HSE06-D3(BJ)//r2SCAN+rVV10 with a ωB97M-V cluster correction run on Ge(111), with one H on each top Ge atom, etch step (*Ge)2GeBr2 + HBr(g) → (*Ge)GeBr3 + *GeH (HBr breaking the Ge-Ge back bond; once the site has reacted with 1 HBr), 1.25 nm² cell (remark: r2SCAN+rVV10 missed its lab check on barriers) finished: activation barrier (from the adsorbed state) = 2.06 eV, transition-state energy (relative to the separated reactants) = 1.80 eV, reverse barrier = 1.91 eV
HSE06-D3(BJ)//r2SCAN+rVV10 run on (101) face of α-cristobalite (SiO2) bearing 4.9 single silanols (≡Si–OH) per square nanometre, reaction Y-O-H* + SiMe3(NMe2) → Y-O-SiMe3* + HNMe2 (next cycle's ligand exchange; following O-H* + YCp3 → O-Y(C5H5)2* + CpH and then O-Y(C5H5)2* + H2O → O-Y(C5H5)(OH)* + CpH and then O-Y(C5H5)(OH)* + H2O → O-Y(OH)2* + CpH; the grafted Y is bonded to three O and one OH of the surface), 1.63 nm² supercell (remark: r2SCAN+rVV10 missed its lab check on barriers; a barrierless path may exist; a surface group had already gained or lost an atom, unlike in the equation; the reference surface relaxed to a lower form; the starting fragment isn't quite the equation's) finished: activation barrier (from the adsorbed state) = 1.41 eV, transition-state energy (relative to the separated reactants) = 0.57 eV, reverse barrier (from the adsorbed products) = 1.89 eV, overall barrier (largest rise from any state to a later one, desorption included) = 1.41 eV